Computed values

RbSbS6 (space group P21/c) was studied in r2SCAN+rVV10, where its occupied S 3p band center relative to the valence band maximum equals -3.21 eV.

Gd(SeO4)F (space group No. 62) was studied in DFT (r2SCAN), where its magnetization M equals 0.00 μB/atom.

Within DFT (r2SCAN), Ba2Pt3InGa4 (space group No. 115) is found to have an unscreened intraband plasma energy of 4.13 eV, a lowest principal unscreened plasma frequency of 2.69 eV, a first (lowest) plasmon energy of 11.84 eV, a negative of the ratio of the real to the imaginary part of the permittivity at 633 nm of 0.36, a solar absorptance of an opaque sample of 38 % and a luminous transmittance of a 10 nm thick film of 28 %.

Within hybrid DFT (HSE06), Hf3ZrSi4 (space group No. 6) is found to have a computed electronic band gap of 0.00 eV.

Within r2SCAN+rVV10, Tl3SbS4 (space group No. 2) is found to have a Pugh ratio (K/G) of 2.32, a v_l of 2.35 km/s, a v_t of 1.23 km/s, a v_m of 1.37 km/s, a Debye temperature of 136 K and a κ_ph,min of 0.29 W m⁻¹ K⁻¹.

RbLiScBr5 (space group No. 15) was studied in r2SCAN+rVV10, where its electron DOS effective mass equals 4.2 mₑ, its conduction band effective density of states N_c at 300 K equals 2.2e+20 cm^-3, its energy separation between the two lowest conduction bands equals 0.06 eV, its effective mass of holes equals 4.2 mₑ, its valence band DOS mass equals 5.9 mₑ and its VB effective density of states at 300 K equals 3.6e+20 cm^-3.

Within DFT (r2SCAN), Sc2CuAg (space group No. 123) is found to have a Sc 3d orbital occupancy per atom of 1.9, an E_F-referenced center of mass of the occupied Sc 3d partial DOS of -1.79 eV, a Cu 3d orbital occupancy per atom of 9.7, an E_F-referenced center of mass of the occupied Cu 3d partial DOS of -3.36 eV, an Ag 4d orbital occupancy per atom of 9.7 and an E_F-referenced center of mass of the occupied Ag 4d partial DOS of -5.37 eV.

Within r2SCAN + SOC, Cs2BaNb2O7 (space group No. 12) is found to have a valence-band spin splitting of 0.00 meV, a spin-splitting coefficient α_VB of 0.00 eV Å, a conduction-band spin splitting of 0.00 meV and a conduction band spin splitting parameter α_c of 0.00 eV Å.

LuIrZn4 (space group No. 216) was studied in DFT (r2SCAN), where its mean net atomic charge of Lu from Bader analysis equals 1.63 e, its mean net atomic charge of Ir from Bader analysis equals -1.35 e and its mean net atomic charge of Zn from Bader analysis equals -0.07 e.

Within r2SCAN+rVV10, C4H13Cl2N5O2 (space group No. 15) is found to have a mean net atomic charge of C from Bader analysis of 1.03 e, a mean net atomic charge of H from Bader analysis of 0.51 e, a mean net atomic charge of O from Bader analysis of -1.24 e, a mean net atomic charge of N from Bader analysis of -1.35 e and a mean net atomic charge of Cl from Bader analysis of -0.76 e.

Within DFT (r2SCAN), NbVCP (space group No. 187) is found to have an absorption cross section per unit volume of a small sphere in water from 400 to 700 nm of 13 μm²/μm³ and an absorption cross section per unit volume of a small sphere in water from 700 to 1350 nm of 4.9 μm²/μm³.

Mg2SnSiN4 (space group No. 121) was studied in r2SCAN shifted to the HSE06 gap, where its E_onset (direct absorption, α = 1/μm) equals 3.21 eV, its computed absorption onset relative to the band gap equals 0.55 eV, its E_onset (direct absorption, α = 10/μm) equals 4.37 eV, its direct contribution to the absorption coefficient at 589 nm equals 0.00 per μm and its ideal PCE at 0.5 μm absorber thickness (direct transitions only) equals 2.1 %.

C20H22AuF6N2O6Sb (space group No. 2) was studied in r2SCAN+rVV10, where its energy above the convex hull equals 284 meV/atom, its cohesion energy equals 4.70 eV/atom, its ρ equals 2.28 g cm⁻³ and its formation energy with SOC equals -0.491 eV/atom.

CrCo4Ni (space group No. 123) was studied in DFT (r2SCAN) (remark: metallic, and in good metals electrons carry most of the heat), where its Pugh ratio (K/G) equals 2.17, its v_l equals 6.27 km/s, its v_t equals 3.35 km/s, its v_m equals 3.74 km/s, its Debye temperature equals 504 K and its κ_ph,min equals 1.5 W m⁻¹ K⁻¹.

NaCu2CoF6 (space group No. 1) was studied in hybrid DFT (HSE06), where its computed electronic band gap equals 0.26 eV.

Within r2SCAN+rVV10, C14H10CuO4 (space group No. 14) is found to have an energy above the convex hull of 277 meV/atom, a cohesion energy of 5.25 eV/atom and a ρ of 1.81 g cm⁻³.